Computed values

TlAs in P4/nmm was studied in DFT (LDA), where its mean Fermi velocity ⟨vF⟩ equals 5.695 10⁵ m/s.